Calculated properties

Within r²SCAN, Mn₂Ge (P6₃/mmc, No. 194) (remark: doubtful: two programs disagree under PBEsol) is found to have a min. optical phonon freq. at Γ (imag. as negative) of 120.4 cm^-1.